Calculated properties

Q: What does r2SCAN give for rhombohedral GaYO3 (R3c, no. 161)?
A: The formation energy is -2.99 eV atom⁻¹.

Task: estimate the PBEsol result for tetragonal HgBeGeSe4 (I-4, no. 82).
Answer: c13 36.39 GPa, c33 63.91 GPa, c44 32.79 GPa, ν_VRH 0.275, speed of sound (longitudinal, polycrystalline) 3.495 km/s and transverse acoustic velocity vT in polycrystalline form 1.947 km/s

Task: estimate the DD-r²SCANH result for rhombohedral ordered Ga0.8Al0.2P (R3m, no. 160).
Answer: calculated minimum direct band gap 2.794 eV

Task: estimate the TASK result for cubic gallium nitride (+3.6% shear, axes [110] and [001]).
Answer: calculated minimum direct band gap 2.711 eV
Experiment gives unstrained GaN (cubic, F-43m) a band gap of 3.23 eV (300 K).

Task: estimate the optB88-vdW result for monoclinic Sn2MoHfS8 (C2/m, no. 12) ((010)-plane biaxial strain: +1.5%, cell clamped out of plane).
Answer: average DOS within approximately ±0.4 eV of the Fermi level 0.469 states/eV per atom, E(ε) − E(0) 3.196 meV atom⁻¹ and mean in-plane stress σ∥ (positive = tensile) 1.442 GPa

Q: What does HSE06 give for tetragonal IrCo2Si3 (P4/mmm, no. 123) (remark: without LO-TO splitting)?
A: The highest-frequency Γ mode without LO–TO splitting is 481 cm⁻¹.

Q: What does PBEsol give for InAlBAs3 (Cm)?
A: The GH is 44.62 GPa, the Young's modulus (Voigt–Reuss–Hill average) is 112.6 GPa, the ν_VRH is 0.261, the Vickers hardness (empirical model) is 6.738 GPa and the speed of sound (longitudinal, polycrystalline) is 5.255 km/s.

Task: estimate the PBEsol result for tetragonal Al3CuNiPt (P4mm, no. 99).
Answer: bulk elastic modulus 165 GPa

Task: estimate the HSE06 result for Pt6ZnGa (Cmmm).
Answer: V/N 14.9 Å^3/atom

Task: estimate the PBEsol result for Na5NCl2 (R-3m).
Answer: formation energy -0.79 eV atom⁻¹

Task: estimate the r²SCAN+rVV10 result for cubic GaAl3Au4Mg4 (P-43m, no. 215).
Answer: average DOS within approximately ±0.4 eV of the Fermi level 0.371 states/eV per atom

Q: What does r2SCAN give for tetragonal AlCa2Ba (P4/mmm, no. 123) (lattice fixed to that of BaCa2Mg)?
A: The ρ × λ parallel to the c axis is 16.41 10⁻¹⁶ Ω m².

Q: What does PBEsol give for orthorhombic Cu2YLa (Amm2, no. 38) (remark: without LO-TO splitting)?
A: The highest-frequency Γ mode without LO–TO splitting is 155 cm⁻¹.

Task: estimate the r2SCAN result for cubic WCaRaBaO6 (F-43m, no. 216).
Answer: frequency of the lowest Γ-point optical mode (negative values denote imaginary frequencies) 19.22 cm⁻¹, average electronic part of the relative permittivity 4.181, long-wavelength index of refraction (isotropic average) 2.045 and Δn (ne − no) 0.000

Q: What does MACE-MPA-0 (machine-learned potential) give for tetragonal LiRh2Zr (P4/mmm, no. 123) (+2.4% shear, axes [110] and [001])?
A: The frequency of the lowest Γ-point optical mode (negative values denote imaginary frequencies) is 108.9 cm⁻¹.

Q: What does B1WC give for tetragonal ZrBa2GeO6 (P4/mmm, no. 123)?
A: The calculated band gap is 3.28 eV.